DFT results

compound, symmetry, system, theory, mean atomic volume [Å³/atom]
Ag2ZnSiSe2Te2, C2, -1% uniaxial strain along [100], DFT (PBEsol), 26